DFT results

quartz (silicon(IV) oxide) (space group No. 154), Mg–vacancy complex (MgSi–VO), charge -1, spin 1/2, about C1 symmetry, nucleus: O with 1 Si at 1.56 Å and 1 Mg at 1.85 Å, 3.99 Å from the atom with the most spin / r2SCAN on HSE06 geometries / ¹⁷O quadrupole coupling constant -2.58 MHz / net spin within the atom's Voronoi cell 0.013 electrons
theta-aluminum(III) oxide (space group No. 12), aluminum–oxygen divacancy (VAl–VO), charge +2, spin 3/2, on the Al site with 4 O at a mean 1.77 Å and the O site with 3 Al at a mean 1.83 Å, about Cs symmetry, nucleus: O with 3 Al at 1.75 to 1.85 Å, 2.65 Å from the atom with the most spin, mean of 2 alike / r2SCAN on HSE06 geometries (remark: the ground state is unsure) / ¹⁷O quadrupole coupling constant 3.38 MHz / net spin within the atom's Voronoi cell 0.038 electrons
monoclinic hafnium(IV) oxide, Si–O complex (Si_Hf–O_i), charge +1, spin 1/2, about C1 symmetry, nucleus: O with 4 Hf at 2.12 to 2.24 Å, 3.58 Å from the atom with the most spin / r2SCAN on HSE06 geometries / ¹⁷O quadrupole coupling constant -0.77 MHz / net spin within the atom's Voronoi cell 0.022 electrons